DFT results

Crystal; Space group; System; Theory; Remark; Result
NiAs-type PtBi; -; monocrystalline, zero surface specularity, mean over crystallographic orientations; PBEsol + a Boltzmann size-effect model; "not checked against measurements; its bulk resistivity comes from a calculation that missed its lab check"; "resistivity of a 5 nm wide square wire at 295 K 30.9 micro-ohm cm; resistivity of a 10 nm wide square wire at 295 K 20.8 micro-ohm cm; resistivity of a 20 nm wide square wire at 295 K 15.7 micro-ohm cm; resistivity of a 50 nm wide square wire at 295 K 12.8 micro-ohm cm"
YNi4B; P6/mmm; averaged over orientations, single crystal with fully diffuse surfaces; RPBE + a Boltzmann size-effect model; "not checked against measurements; its bulk resistivity comes from a calculation that missed its lab check"; "resistivity of a 5 nm wide square wire at 295 K 66.9 micro-ohm cm; resistivity of a 10 nm wide square wire at 295 K 44.7 micro-ohm cm; resistivity of a 20 nm wide square wire at 295 K 33.5 micro-ohm cm; resistivity of a 50 nm wide square wire at 295 K 26.9 micro-ohm cm"
tetragonal Sc3MgRu2; P4/mmm; monocrystalline, zero surface specularity, mean over crystallographic orientations; PBEsol + a Boltzmann size-effect model; "not checked against measurements; its bulk resistivity comes from a calculation that missed its lab check"; "resistivity of a 5 nm wide square wire at 295 K 38.1 micro-ohm cm; resistivity of a 10 nm wide square wire at 295 K 25.0 micro-ohm cm; resistivity of a 20 nm wide square wire at 295 K 18.4 micro-ohm cm; resistivity of a 50 nm wide square wire at 295 K 14.6 micro-ohm cm"
hexagonal Re2C; P63/mmc; (11-20) surface orientation, in-plane transport direction orthogonal to [1-100], no grain boundaries, purely diffuse surface scattering; r2SCAN + a Boltzmann size-effect model; "not checked against measurements; its bulk resistivity comes from a calculation that missed its lab check"; "resistivity of a 5 nm wide square wire at 295 K 9.65 micro-ohm cm; resistivity of a 10 nm wide square wire at 295 K 7.09 micro-ohm cm; resistivity of a 20 nm wide square wire at 295 K 5.72 micro-ohm cm"
tetragonal Zr2Al; I4/mcm; monocrystalline, zero surface specularity, mean over crystallographic orientations; RPBE + a Boltzmann size-effect model; "not checked against measurements; its bulk resistivity comes from a calculation that missed its lab check"; "resistivity of a 5 nm wide square wire at 295 K 77.9 micro-ohm cm; resistivity of a 10 nm wide square wire at 295 K 64.4 micro-ohm cm; resistivity of a 20 nm wide square wire at 295 K 58.1 micro-ohm cm; resistivity of a 50 nm wide square wire at 295 K 54.5 micro-ohm cm"
cubic LiPdIn2; Fm-3m; monocrystalline, zero surface specularity, mean over crystallographic orientations; r2SCAN+SOC + a Boltzmann size-effect model; "not checked against measurements; its bulk resistivity comes from a calculation that missed its lab check"; "resistivity of a 5 nm wide square wire at 295 K 34.5 micro-ohm cm; resistivity of a 10 nm wide square wire at 295 K 22.1 micro-ohm cm; resistivity of a 20 nm wide square wire at 295 K 15.7 micro-ohm cm; resistivity of a 50 nm wide square wire at 295 K 12.0 micro-ohm cm"
orthorhombic NbPd2; Immm; monocrystalline, zero surface specularity, mean over crystallographic orientations; r2SCAN+SOC + a Boltzmann size-effect model; "not checked against measurements; its bulk resistivity comes from a calculation that missed its lab check"; "resistivity of a 5 nm wide square wire at 295 K 35.0 micro-ohm cm; resistivity of a 10 nm wide square wire at 295 K 24.3 micro-ohm cm; resistivity of a 20 nm wide square wire at 295 K 19.0 micro-ohm cm; resistivity of a 50 nm wide square wire at 295 K 15.9 micro-ohm cm"
cubic AuGa2; Fm-3m; monocrystalline, zero surface specularity, mean over crystallographic orientations; RPBE + a Boltzmann size-effect model; "not checked against measurements; its bulk resistivity comes from a calculation that missed its lab check"; "resistivity of a 5 nm wide square wire at 295 K 32.6 micro-ohm cm; resistivity of a 10 nm wide square wire at 295 K 22.0 micro-ohm cm; resistivity of a 20 nm wide square wire at 295 K 16.6 micro-ohm cm; resistivity of a 50 nm wide square wire at 295 K 13.6 micro-ohm cm"
B2 ScRu; -; (001) surface orientation, in-plane transport direction orthogonal to [100], no grain boundaries, purely diffuse surface scattering; r2SCAN + a Boltzmann size-effect model; "not checked against measurements; its bulk resistivity comes from a calculation that missed its lab check"; "resistivity of a 5 nm wide square wire at 295 K 14.5 micro-ohm cm; resistivity of a 10 nm wide square wire at 295 K 10.6 micro-ohm cm; resistivity of a 20 nm wide square wire at 295 K 8.58 micro-ohm cm"
hexagonal SrNi2Ge; P63/mmc; (10-10) surface orientation, [-12-10] transport direction, no grain boundaries, purely diffuse surface scattering; r2SCAN + a Boltzmann size-effect model; "not checked against measurements; its bulk resistivity comes from a calculation that missed its lab check"; "resistivity of a 5 nm wide square wire at 295 K 19.1 micro-ohm cm; resistivity of a 10 nm wide square wire at 295 K 13.3 micro-ohm cm; resistivity of a 20 nm wide square wire at 295 K 10.4 micro-ohm cm"
A15 Mo3Si; Pm-3n; (001) top surface, current in that plane and perpendicular to [100], single crystal with fully diffuse surfaces; r2SCAN + a Boltzmann size-effect model; "not checked against measurements; its bulk resistivity comes from a calculation that missed its lab check"; "resistivity of a 5 nm wide square wire at 295 K 33.4 micro-ohm cm; resistivity of a 10 nm wide square wire at 295 K 22.9 micro-ohm cm; resistivity of a 20 nm wide square wire at 295 K 17.6 micro-ohm cm"
AuCu3-type ScGa3; -; (110) surface orientation, in-plane transport direction orthogonal to [001], no grain boundaries, purely diffuse surface scattering; r2SCAN + a Boltzmann size-effect model; "not checked against measurements; its bulk resistivity comes from a calculation that missed its lab check"; "resistivity of a 5 nm wide square wire at 295 K 28.8 micro-ohm cm; resistivity of a 10 nm wide square wire at 295 K 20.8 micro-ohm cm; resistivity of a 20 nm wide square wire at 295 K 16.6 micro-ohm cm"